First-principles data

At the GGA-PBEsol level, Ru2Co2Ni (P2/m, No. 10) shows an average distance between Co and its 12 nearest neighbours of 2.531 Å and an average distance between Ni and its 12 nearest neighbours of 2.549 Å.